ordered Si$_{0.5}$Ge$_{0.5}$ (P3m1), +2% biaxial strain in the (10-10) plane
functional: PBE
strain-induced change in total energy: 9.015 meV per atom
mean in-plane stress σ$_{∥}$ (positive = tensile): 3.164 GPa